Simulation summary

We ran PBEsol ΔSCF on r2SCAN+rVV10 geometries on an O atom (bonded to C; one of 4 alike) of intact adsorbed Mo(CO)6 on fluorinated monoclinic HfO2(001), with 7.6 bridging F per nm² (coverage 0.95 per nm²) (remark: its lab check passed, but had no case like this; one of several forms of this termination; the surface is metastable, as it has a lower form) and found that its O 1s BE (vs. E_vac of the adsorbate-free surface, one-point calibration to experiment) is 539.84 eV and its XPS chemical shift of O 1s from the substrate component is 3.32 eV.